{"formula": "ordered Ba0.5Sr0.25Ca0.25", "sg": "Cmm2", "xc": "PET-MAD-S 1.6 (machine-learned potential)", "B0 [GPa]": 12}